Computed values

compound	space group	method	result
triclinic Sr2P2S6·10H2O	#2	r²SCAN+rVV10	elastic constant C11 42.5 GPa; elastic constant C12 28.7 GPa; elastic constant C13 15.3 GPa; elastic constant C22 41.7 GPa; elastic constant C23 13.7 GPa; elastic constant C33 61.5 GPa
orthorhombic CaCu2Al5	#71	r2SCAN	elastic constant C11 163 GPa; elastic constant C12 52.9 GPa; elastic constant C13 33.6 GPa; elastic constant C22 178 GPa; elastic constant C23 52.7 GPa; elastic constant C33 163 GPa
monoclinic Mg2Ni2Ga	#15	r2SCAN	elastic constant C44 30.7 GPa; elastic constant C55 56.6 GPa; elastic constant C66 45.9 GPa; elastic constant C15 -22.5 GPa; elastic constant C25 0.4 GPa; elastic constant C35 -11.1 GPa
monoclinic WMo4	#12	r2SCAN	elastic constant C44 143 GPa; elastic constant C55 153 GPa; elastic constant C66 139 GPa; elastic constant C15 16.1 GPa; elastic constant C25 -27.2 GPa; elastic constant C35 11.6 GPa
TaWB3	Cmcm	r2SCAN	elastic constant C11 532 GPa; elastic constant C12 237 GPa; elastic constant C13 211 GPa; elastic constant C22 598 GPa; elastic constant C23 181 GPa; elastic constant C33 625 GPa
monoclinic LiCaMgSiN3	#12	r2SCAN	elastic constant C46 9.2 GPa
rhombohedral Nb4W3	#166	r2SCAN	elastic constant C11 300 GPa; elastic constant C12 190 GPa; elastic constant C13 204 GPa; elastic constant C33 306 GPa; elastic constant C44 77.7 GPa; elastic constant C14 -25.6 GPa
tetragonal Sc2RhPt3Si4	#115	r2SCAN	elastic constant C11 234 GPa; elastic constant C12 132 GPa; elastic constant C13 159 GPa; elastic constant C33 258 GPa; elastic constant C44 60.3 GPa; elastic constant C66 94.4 GPa
monoclinic Sc2Co2Sn2C	#12	r2SCAN	elastic constant C44 58.1 GPa; elastic constant C55 40.2 GPa; elastic constant C66 47.4 GPa; elastic constant C15 3.2 GPa; elastic constant C25 12.1 GPa; elastic constant C35 2.1 GPa
triclinic Cr4O3F9	#1	r²SCAN+U	elastic constant C45 5.3 GPa; elastic constant C46 -3.5 GPa; elastic constant C56 -33.8 GPa
Ba4Au3Al	Pmm2	r2SCAN	elastic constant C44 13.1 GPa; elastic constant C55 12.0 GPa; elastic constant C66 11.3 GPa
orthorhombic La2Co2Cu	#71	r2SCAN	elastic constant C11 125 GPa; elastic constant C12 48.5 GPa; elastic constant C13 55.4 GPa; elastic constant C22 137 GPa; elastic constant C23 48.4 GPa; elastic constant C33 91.2 GPa